First-principles data

Task: estimate the r2SCAN on HSE06 geometries result for interstitial O next to interstitial O in HfO2 in Pca21 (charge -1, spin 1/2, about C1 symmetry, nucleus: O with 1 O at 2.01 Å and 3 Hf at 2.05 to 2.47 Å, part of the defect and with the most spin) (remark: this charge is never the stable one; the electron may be partly the host's own; in a test radical the isotropic part was over 25% off the all-electron value).
Answer: ¹⁷O isotropic hyperfine coupling constant -88.1 MHz and uniaxial hyperfine constant b of the oxygen-17 nucleus (A∥ = a + 2b) -85.5 MHz